compound & symmetry & system & theory & remark & surface energy per unit area [J/m^2] \\
\hline
Mn3Sn & Fm-3m & (110) surface & r2SCAN & - & 1.0 \\
orthorhombic NiAl3 & Pnma & (210) face, no spin & r2SCAN & - & 1.5 \\
Sr3CaO4 & Pm-3m & (110) surface & r2SCAN & - & 0.9 \\
orthorhombic NaInSn2 & P2_12_12_1 & (011) face & r2SCAN & - & 0.5 \\
cubic BaInO3 & Pm-3m & (221) face & r2SCAN & - & 0.8 \\
tetragonal LaNiAs2 & P4/nmm & (100) face, no spin & r2SCAN+rVV10 & - & 1.2 \\
triclinic Hf3Ni7 & P-1 & (100) face, no spin & r2SCAN & - & 2.3 \\
spinel Mg2GeO4 & - & (310) face & r2SCAN & - & 2.0 \\
monoclinic K3SbO4 & P2/c & (010) face & r2SCAN & - & 0.4 \\
cubic BiCu3Ni4O12 & Im-3 & (301) face & r2SCAN & - & 1.3 \\
orthorhombic NaPb2S3 & Immm & (101) face & r2SCAN & - & 0.3 \\
manganochromite (MnCr2O4) & - & (100) face & r2SCAN+U & may be polar & 2.0 \\
orthorhombic YSc2O4 & Cmcm & (131) face & r2SCAN & - & 1.3 \\
triclinic Bi2O2(SO3) & P1 & (10-1) face & r2SCAN & - & 0.4 \\
IrO2 & P42/mnm & (210) surface & r2SCAN & - & 2.1 \\
orthorhombic MnFe4 & Fmmm & (111) face & r2SCAN & - & 2.3 \\
orthorhombic FeCoB & Fmmm & (130) face & r2SCAN & - & 2.7 \\
monoclinic KY5S8 & C2/m & (20-1) face & r2SCAN & may be polar & 0.5 \\
triclinic Li2BiTe3 & P-1 & (01-1) face & r2SCAN & - & 0.1 \\
tetragonal K5Te3 & I4/m & (211) face & r2SCAN & - & 0.3 \\
orthorhombic Mn2Rh & Cmcm & (131) face & r2SCAN & - & 1.9 \\
tetragonal CaIr2Ge2 & I4/mmm & (001) face & r2SCAN & - & 1.0 \\
BaLaAgS3 & Pnma & (100) surface & r2SCAN+rVV10 & - & 0.8 \\
orthorhombic Y3Cu2 & Cmmm & (101) face & r2SCAN & - & 1.2 \\